Computed values

## Ba1 O6 Pb1 Ti2 in No. 107
rSCAN results
remark: doubtful
hole mass (harmonic mean over directions): 1.157 m_e

## Ge2 Se1 Te1 in No. 11, nanosheet, 2 layers
vdW-DF-cx results
remark: doubtful: the cells may differ in a second way, such as a distortion that only some of them made, so their differences needn't come from the stated change
hole mass (harmonic mean over directions): 0.091 m_e

## Cl6 La1 Y1 in No. 174
PBE results
remark: doubtful
hole mass (harmonic mean over directions): 1.891 m_e

## MgTiO3 in C2/m
PBE results
hole mass (harmonic mean over directions): 2.268 m_e

## Bi1 Sb1 Se1 Te2 in No. 6, nanosheet, 1 layer
r2SCAN+D3(BJ) results
hole mass (harmonic mean over directions): 0.460 m_e

## 2H-WS2 in No. 194, nanosheet, 3 layers
vdW-DF2 results
hole mass (harmonic mean over directions): 0.758 m_e

## Ag3 Cu1 I4 in No. 215
WC results
hole mass (harmonic mean over directions): 0.429 m_e
highest zone-centre vibration of the computed cell: 156.7 cm⁻¹
energy of mixing from CuI and AgI in the F-43m structure: 2.479 meV/atom

## ScAlCl6 in R-3
PBE results
hole mass (harmonic mean over directions): 0.876 m_e

## Ge1 La1 O8 Si1 Ta1 in No. 119
r2SCAN+D3(BJ)-ATM results
hole mass (harmonic mean over directions): 1.217 m_e
shear modulus (Hill average): 77.68 GPa
Young's modulus (Hill average): 206.6 GPa
elastic constant C11: 373.6 GPa
elastic constant C12: 61.10 GPa
elastic constant C13: 138.4 GPa

## Al2 In1 N4 Sc1 in No. 10
PBE results
remark: doubtful
hole mass (harmonic mean over directions): 0.558 m_e

## Ga3 In1 N4 in No. 8
mBJ results
hole mass (harmonic mean over directions): 0.655 m_e

## spinel Y2CdSe4 in No. 227
PBE results
hole mass (harmonic mean over directions): 0.346 m_e